{"compound": "Hf4S5SeTe2", "space_group": "Pm", "system": "sheet, 2 layers", "method": "LDA", "electronic density of states near the Fermi level (within about 0.2 eV) [states/eV per atom]": 0.148}
{"compound": "(10-11)-oriented PdNi2Sn4 surface", "space_group": "R-3m, No. 166", "system": "film 10.6 angstroms in thickness", "method": "HSE06", "electronic density of states near the Fermi level (within about 0.2 eV) [states/eV per atom]": 0.350}
{"compound": "Ti2VMo2", "space_group": "R-3m, No. 166", "method": "PBEsol", "electronic density of states near the Fermi level (within about 0.2 eV) [states/eV per atom]": 1.276, "arithmetic mean of the Voigt and Reuss shear moduli [GPa]": 53.32, "E_VRH [GPa]": 145.9, "C11 [GPa]": 249.4, "C12 [GPa]": 155.4, "C13 [GPa]": 142.0}
{"compound": "(001)-oriented IrRh2 surface", "space_group": "I41/amd, No. 141", "system": "film 11.4 angstroms in thickness", "method": "r2SCAN+SOC", "electronic density of states near the Fermi level (within about 0.2 eV) [states/eV per atom]": 1.291}
{"compound": "(11-20)-oriented VFeSb surface", "space_group": "P63/mmc, No. 194", "system": "film 8.7 angstroms in thickness", "method": "HSE12s", "electronic density of states near the Fermi level (within about 0.2 eV) [states/eV per atom]": 0.208, "spin polarization near E_F [%]": -29.55, "maximum spin magnetic moment on a single atom [Bohr magnetons]": 3.368}
{"compound": "ScAu4", "space_group": "I4/m, No. 87", "method": "HSE03", "electronic density of states near the Fermi level (within about 0.2 eV) [states/eV per atom]": 0.249}
{"compound": "(100)-oriented Sc2Mn2CSi2 surface", "space_group": "I4/mmm, No. 139", "system": "film 7.5 angstroms in thickness", "method": "HSE06", "electronic density of states near the Fermi level (within about 0.2 eV) [states/eV per atom]": 0.269, "spin polarization near E_F [%]": 38.89, "maximum spin magnetic moment on a single atom [Bohr magnetons]": 3.602}
{"compound": "NbAu2Ag", "system": "film with its surfaces parallel to the (110) planes, approx. thickness 8 Å, Zn instead of the outermost Ag", "method": "WC", "remark": "doubtful", "electronic density of states near the Fermi level (within about 0.2 eV) [states/eV per atom]": 0.836}
{"compound": "(0001)-oriented Ca4Pd2Au surface", "space_group": "R-3m, No. 166", "system": "film 8.1 angstroms in thickness", "method": "HSE06", "electronic density of states near the Fermi level (within about 0.2 eV) [states/eV per atom]": 0.571}
{"compound": "(100)-oriented Yb3Co surface", "space_group": "Pnma, No. 62", "system": "film 10.7 angstroms in thickness", "method": "HSE06", "electronic density of states near the Fermi level (within about 0.2 eV) [states/eV per atom]": 0.526}
{"compound": "Sc4SiTe3", "space_group": "I4/mmm, No. 139", "method": "PBEsol", "electronic density of states near the Fermi level (within about 0.2 eV) [states/eV per atom]": 0.462, "arithmetic mean of the Voigt and Reuss shear moduli [GPa]": 40.42, "E_VRH [GPa]": 102.1, "C11 [GPa]": 184.0, "C12 [GPa]": 21.46, "C13 [GPa]": 23.92}
{"compound": "Sc6In2O", "space_group": "Fm-3m", "system": "(111) surface, 20.5 Å film", "method": "r2SCAN", "electronic density of states near the Fermi level (within about 0.2 eV) [states/eV per atom]": 1.176}
{"compound": "(101)-oriented Rh2Pt3 surface", "space_group": "I4/mmm, No. 139", "system": "film 8.1 angstroms in thickness", "method": "HSE06", "electronic density of states near the Fermi level (within about 0.2 eV) [states/eV per atom]": 1.061}
{"compound": "(110)-oriented HfRuCoAl surface", "space_group": "F-43m, No. 216", "system": "film 6.5 angstroms in thickness", "method": "HSE06", "electronic density of states near the Fermi level (within about 0.2 eV) [states/eV per atom]": 0.410}
{"compound": "TiIrO4", "space_group": "I41md", "system": "(110) surface, 4.6 Å film", "method": "LDA", "electronic density of states near the Fermi level (within about 0.2 eV) [states/eV per atom]": 0.808}
{"compound": "LaAu2GaSi", "space_group": "P4/nmm, No. 129", "method": "PBEsol", "electronic density of states near the Fermi level (within about 0.2 eV) [states/eV per atom]": 0.352, "arithmetic mean of the Voigt and Reuss shear moduli [GPa]": 46.37, "E_VRH [GPa]": 122.3, "C11 [GPa]": 180.9, "C12 [GPa]": 60.62, "C13 [GPa]": 97.82}
{"compound": "WZnAl2", "space_group": "I-4m2", "system": "(100) surface, 5.5 Å film", "method": "HSEsol", "electronic density of states near the Fermi level (within about 0.2 eV) [states/eV per atom]": 0.478}
{"compound": "(11-20)-oriented ThCd2 surface", "space_group": "P6/mmm, No. 191", "system": "film 10.0 angstroms in thickness", "method": "BEEF-vdW", "remark": "doubtful", "electronic density of states near the Fermi level (within about 0.2 eV) [states/eV per atom]": 0.978}
{"compound": "NbMnAs", "space_group": "P-62m, No. 189", "method": "HSE06", "remark": "not the ground state", "electronic density of states near the Fermi level (within about 0.2 eV) [states/eV per atom]": 0.411, "spin polarization near E_F [%]": -23.18, "maximum spin magnetic moment on a single atom [Bohr magnetons]": 3.681}
{"compound": "(010)-oriented CaAgGe2 surface", "space_group": "P21/m, No. 11", "system": "film 8.5 angstroms in thickness", "method": "vdW-DF2", "electronic density of states near the Fermi level (within about 0.2 eV) [states/eV per atom]": 0.452}
{"compound": "(001)-oriented Sr3Au2Sn2 surface", "space_group": "C2/m, No. 12", "system": "film 7.6 angstroms in thickness", "method": "optB88-vdW", "electronic density of states near the Fermi level (within about 0.2 eV) [states/eV per atom]": 0.929}
{"compound": "LaN2", "space_group": "C2/c, No. 15", "method": "r2SCAN+SOC", "electronic density of states near the Fermi level (within about 0.2 eV) [states/eV per atom]": 0.515}
{"compound": "(11-20)-oriented YCu2As2 surface", "space_group": "P-3m1, No. 164", "system": "film 4.0 angstroms in thickness", "method": "r2SCAN", "electronic density of states near the Fermi level (within about 0.2 eV) [states/eV per atom]": 0.598}
{"compound": "Sc3NiAl3Si2", "space_group": "P-62m", "system": "(10-10) surface, 5.7 Å film", "method": "LDA", "electronic density of states near the Fermi level (within about 0.2 eV) [states/eV per atom]": 0.441}
{"compound": "(010)-oriented Ti2WMoC4 surface", "space_group": "C2/m, No. 12", "system": "film 7.6 angstroms in thickness", "method": "r2SCAN", "electronic density of states near the Fermi level (within about 0.2 eV) [states/eV per atom]": 0.480}
{"compound": "LaSc2Ga4", "space_group": "Immm", "method": "HSE03", "electronic density of states near the Fermi level (within about 0.2 eV) [states/eV per atom]": 0.467}
{"compound": "(100)-oriented Au3SbBi2 surface", "space_group": "Cmcm, No. 63", "system": "film 13.6 angstroms in thickness", "method": "HSE06", "electronic density of states near the Fermi level (within about 0.2 eV) [states/eV per atom]": 0.348}
{"compound": "Ba2In3Bi2", "system": "film with its surfaces parallel to the (100) planes, about 12 Å thick, orientation given in the ordered crystal's axes, with antimony in place of the outermost bismuth", "method": "r2SCAN", "electronic density of states near the Fermi level (within about 0.2 eV) [states/eV per atom]": 0.436}
{"compound": "(110)-oriented Y4Au3Zn surface", "space_group": "P4/mmm, No. 123", "system": "film 5.0 angstroms in thickness", "method": "HSE12s", "electronic density of states near the Fermi level (within about 0.2 eV) [states/eV per atom]": 0.891}
{"compound": "Sc4ZrRu5", "space_group": "P4/mmm, No. 123", "method": "HSE06", "electronic density of states near the Fermi level (within about 0.2 eV) [states/eV per atom]": 0.439}
{"compound": "(010)-oriented Au3InSbBi surface", "space_group": "P21/m, No. 11", "system": "film 4.1 angstroms in thickness", "method": "AM05", "electronic density of states near the Fermi level (within about 0.2 eV) [states/eV per atom]": 0.407}
{"compound": "Mg6IrPd2", "space_group": "P-3m1", "system": "(0001) surface, 8.5 Å film", "method": "r2SCAN", "remark": "doubtful", "electronic density of states near the Fermi level (within about 0.2 eV) [states/eV per atom]": 0.393}